{"formula": "tetragonal Ge3Si2C", "sg": "I-4m2", "case": "(001)-plane biaxial strain: -1%", "xc": "r2SCAN meta-GGA", "lattice parameter a [Å]": 3.660, "c-axis length [Å]": 15.92, "volumetric mass density [g/cm³]": 4.455, "mean nearest-neighbour (NN) spacing [Å]": 2.228, "shortest C–X distance (X in the first shell) [Å]": 2.124, "maximum first-shell bond length around carbon [Å]": 2.124}
{"formula": "tetragonal SnInCu", "sg": "P4/nmm", "xc": "r2SCAN meta-GGA", "lattice parameter a [Å]": 4.485, "c-axis length [Å]": 6.388, "volumetric mass density [g/cm³]": 7.678, "mean nearest-neighbour (NN) spacing [Å]": 2.750}
{"formula": "orthorhombic Al2Ga2PAs3", "sg": "Fmm2", "xc": "r2SCAN meta-GGA", "lattice parameter a [Å]": 7.951, "b [Å]": 7.952, "c-axis length [Å]": 11.23, "volumetric mass density [g/cm³]": 4.202, "mean nearest-neighbour (NN) spacing [Å]": 2.407, "mean As–neighbor distance (4 nearest neighbors) [Å]": 2.451}
{"formula": "B-type scandium(III) oxide", "case": "uniaxial strain ε = +0.75% along [001]", "experimental value": "unstrained Sc2O3 (monoclinic, C2/m): density 4.163 g/cm³", "xc": "r2SCAN meta-GGA", "lattice parameter a [Å]": 13.21, "b [Å]": 3.190, "c-axis length [Å]": 8.056, "volumetric mass density [g/cm³]": 4.121, "mean nearest-neighbour (NN) spacing [Å]": 2.072, "shortest O–X distance (X in the first shell) [Å]": 2.036}
{"formula": "rhombohedral Al2In3AsSb4", "sg": "R3m", "xc": "r2SCAN meta-GGA", "lattice parameter a [Å]": 4.467, "c-axis length [Å]": 54.60, "volumetric mass density [g/cm³]": 5.071, "mean nearest-neighbour (NN) spacing [Å]": 2.673, "shortest Al–X distance (X in the first shell) [Å]": 2.459, "maximum first-shell bond length around aluminum [Å]": 2.711}
{"formula": "cubic ZnIrScY", "sg": "F-43m", "xc": "r2SCAN meta-GGA", "lattice parameter a [Å]": 6.747, "volumetric mass density [g/cm³]": 8.466, "mean nearest-neighbour (NN) spacing [Å]": 2.922}
{"formula": "rhombohedral GaIn6P2As5", "sg": "R3m", "xc": "r2SCAN meta-GGA", "lattice parameter a [Å]": 4.234, "c-axis length [Å]": 72.80, "volumetric mass density [g/cm³]": 5.268, "mean nearest-neighbour (NN) spacing [Å]": 2.572}
{"formula": "triclinic HfSnSiGeO7", "sg": "P1", "case": "uniaxial strain ε = -3.6% along [001]", "xc": "r2SCAN meta-GGA", "lattice parameter a [Å]": 4.817, "b [Å]": 5.594, "c-axis length [Å]": 5.427, "volumetric mass density [g/cm³]": 5.978, "mean nearest-neighbour (NN) spacing [Å]": 1.762, "shortest O–X distance (X in the first shell) [Å]": 1.629}
{"formula": "orthorhombic FeTi2", "sg": "Cmcm", "xc": "DFT (PBEsol)", "lattice parameter a [Å]": 2.968, "b [Å]": 12.83, "c-axis length [Å]": 4.311, "volumetric mass density [g/cm³]": 6.131, "mean nearest-neighbour (NN) spacing [Å]": 2.475}
{"formula": "Ga4B2As3Sb3", "sg": "P3m1", "case": "+0.5% biaxial strain in the (0001) plane", "xc": "r2SCAN meta-GGA", "lattice parameter a [Å]": 4.014, "c-axis length [Å]": 19.66, "volumetric mass density [g/cm³]": 5.390, "mean nearest-neighbour (NN) spacing [Å]": 2.369, "shortest As–X distance (X in the first shell) [Å]": 2.064, "maximum first-shell bond length around arsenic [Å]": 2.434}
{"formula": "hexagonal Al3CuZr3Ge2", "sg": "P-62m", "xc": "r2SCAN meta-GGA", "lattice parameter a [Å]": 6.802, "c-axis length [Å]": 3.825, "volumetric mass density [g/cm³]": 6.104, "mean nearest-neighbour (NN) spacing [Å]": 2.592}
{"formula": "rhombohedral Sr2AsI", "sg": "R-3m", "xc": "r2SCAN meta-GGA", "lattice parameter a [Å]": 4.614, "c-axis length [Å]": 23.54, "volumetric mass density [g/cm³]": 4.327, "mean nearest-neighbour (NN) spacing [Å]": 3.205, "mean I–neighbor distance (6 nearest neighbors) [Å]": 3.565}
{"formula": "hexagonal Sc2AsTe", "sg": "P6_3/mmc", "xc": "r2SCAN meta-GGA", "lattice parameter a [Å]": 3.977, "c-axis length [Å]": 13.35, "volumetric mass density [g/cm³]": 5.314, "mean nearest-neighbour (NN) spacing [Å]": 2.775, "shortest Te–X distance (X in the first shell) [Å]": 2.983, "maximum first-shell bond length around tellurium [Å]": 2.983}
{"formula": "tetragonal Ag3LiI4", "sg": "I-42m", "case": "(001)-plane biaxial strain: +3%", "xc": "r2SCAN meta-GGA", "lattice parameter a [Å]": 6.731, "c-axis length [Å]": 12.40, "volumetric mass density [g/cm³]": 4.952, "mean nearest-neighbour (NN) spacing [Å]": 2.814, "shortest I–X distance (X in the first shell) [Å]": 2.787, "maximum first-shell bond length around iodine [Å]": 2.861}
{"formula": "orthorhombic Pt5Rh", "sg": "Cmmm", "xc": "r2SCAN meta-GGA", "lattice parameter a [Å]": 3.914, "b [Å]": 11.76, "c-axis length [Å]": 3.919, "volumetric mass density [g/cm³]": 19.85, "mean nearest-neighbour (NN) spacing [Å]": 2.756, "shortest Pt–X distance (X in the first shell) [Å]": 2.755}
{"formula": "tetragonal NiK2Sr2O2Se2", "sg": "I4/mmm", "xc": "r2SCAN meta-GGA", "lattice parameter a [Å]": 4.210, "c-axis length [Å]": 21.44, "volumetric mass density [g/cm³]": 4.387, "mean nearest-neighbour (NN) spacing [Å]": 2.623}